{"compound": "wurtzite GaN", "space_group": "P6₃mc, hexagonal", "system": "complex formed by a phosphorus-for-nitrogen substitution and an interstitial fluorine atom (P_N–Fᵢ), charge -1, atom: Ga with 3 N at 1.94 Å and 1 P at 2.15 Å, 2.2 Å from the defect", "method": "DFT-r2SCAN", "ground-state Bader charge of Ga [e]": 1.40, "defect-induced change in the Bader charge on gallium [e]": -0.21}